Computed values

Crystal  Space group  Functional  Remark  Formation energy [eV per atom]  experiment
Ba2CaB2Se3S3  P1  r2SCAN  -  -1.50  -
tetragonal Cu1 Ir1 O4  I4$_1$md  HSE06  doubtful: it includes the strain energy of another functional's geometry  -0.38  -
monoclinic Cr1 Mn1 Se4  P2/m  r2SCAN+rVV10  -  -0.70  -
monoclinic Al3 Ga3 Ti8  C2/m  PBEsol  -  -0.44  -
monoclinic S1 Sc6 Se5  C2/m  PBEsol  -  -1.76  -
monoclinic Ca6 S5 Se1  C2/m  PET-OMat-S (machine-learned potential)  -  -2.13  -
tetragonal Br2 H1 K1  I4/mcm  r2SCAN  -  -1.24  -
HfWN2  P-6  PET-MAD-S 1.6 (machine-learned potential)  -  -1.07  -
tetragonal Al1 In1 Sr1 Te4  P4/nbm  r2SCAN+rVV10  doubtful: it includes the strain energy of another functional's geometry  -0.95  -
AgInSnSe4  Imma  PBEsol  -  -0.36  -
monoclinic Sc2 Te1  C2/m  HSE06  doubtful: it includes the strain energy of another functional's geometry  -0.89  -
orthorhombic Ag2 Ge1 S3  Cmc2$_1$  PET-OMAD-S (machine-learned potential)  -  -0.24  formation enthalpy = -198 kJ/mol, or -0.342 eV/atom (298 K, EMF)
orthorhombic Hf1 Sc6 Zr1  Pmm2  PBEsol  -  0.01  -
monoclinic La3 Pd2 Sn4  C2/m  SOGGA  doubtful: it includes the strain energy of another functional's geometry  -0.88  -
tetragonal Cu1 Pt4 Rh1 Ti6  I4/mmm  PET-OMAD-S (machine-learned potential)  -  -0.75  -
La5Nb2O12  C2/m  r2SCAN  -  -3.58  -
trigonal Br2 Cl3 Cs2 F1  P3m1  PBEsol  -  -1.33  -
tetragonal Ag1 Bi1 F4  I4$_1$md  PBEsol  -  -1.85  -
Mg2AgGaS4  I-42m  LAK  doubtful: it includes the strain energy of another functional's geometry  -1.23  -
Ti3Pd3GeSi2  Imm2  WC  doubtful: it includes the strain energy of another functional's geometry  -0.69  -
Mg2GaAl2InO8  Cm  BEEF-vdW  doubtful: it includes the strain energy of another functional's geometry  -2.48  -
tetragonal Au2 Sb1 Sr2  P4/mbm  r2SCAN  -  -0.84  -
orthorhombic Mo10 Ta2 Ti3 W1  Pmmm  MS1  doubtful: it includes the strain energy of another functional's geometry  -0.13  -
hexagonal triuranium octaoxide  -  r2SCAN  doubtful: it includes the strain energy of another functional's geometry  -3.53  U3O8 (alpha): formation enthalpy = -3.3682 eV/atom (298 K)